Computed values

Hf2NiCu3 (P4mm)
functional: r2SCAN meta-GGA
remark: metallic, and in good metals electrons carry most of the heat
Pugh ratio (K/G): 2.57
P-wave velocity V_P: 4.54 km/s
S-wave velocity V_S: 2.30 km/s
average sound speed v_avg: 2.58 km/s
Debye temperature: 314 K
glass limit of κ_lat: 0.85 W/m·K

BaLa2Se4 (I-42d)
functional: r²SCAN+rVV10
Ba-site V_zz: 2.09 ×10²¹ V/m²
(V_xx − V_yy)/V_zz at the Ba site: 0.00
magnitude of the Ba quadrupole coupling constant: 11.9 MHz
frequency of the uppermost Ba NQR line: 5.96 MHz
La-site V_zz: 6.33 ×10²¹ V/m²
(V_xx − V_yy)/V_zz at the La site: 0.89

Rb₂Li₂PdO₄ (C2/m, monoclinic)
functional: r2SCAN meta-GGA
Li–O nearest-neighbor distance: 1.83 Å
Pd–O nearest-neighbor distance: 2.08 Å
Rb–O nearest-neighbor distance: 2.81 Å

Pd4SnAs (Pnma)
functional: r2SCAN meta-GGA
average Pd Bader charge: -0.21 e
average Sn Bader charge: 0.71 e
average As Bader charge: 0.11 e